DFT results

When VAl (P4/mmm) (no spin) is calculated with r2SCAN, the volume is 14 Å³ per atom.